Calculations on a neutral tantalum-on-niobium antisite (Ta_Nb) (site 2 of 2) in TaNb3N4 [P-6m2, no. 187] (32-atom simulation cell, with respect to the elemental phases) with PET-OMAD-S (machine-learned potential) yield a formation energy of 0.07 eV.
With DFT-r2SCAN, we obtain for the (110) facet of Cs2SiF6 (caesium hexafluorosilicate) [Fm-3m, no. 225] (12.5 Å slab) an electron affinity of 0.72 eV.